Computed values

## NiRu5 (space group P-6m2), uniaxial strain ∥ [1-100]: +2.4%
DFT-r2SCAN results
a: 2.733 Å
c-axis length: 12.48 Å
ρ: 11.78 g/cm^3
nearest-neighbor distance averaged over all atoms: 2.586 Å
min. Ru–1NN distance: 2.555 Å
maximum distance from Ru to its first-shell neighbors: 2.733 Å

## AlGaS2Se (space group Cm), -0.5% (100) biaxial strain
DFT-PBEsol results
ε(0): 9.5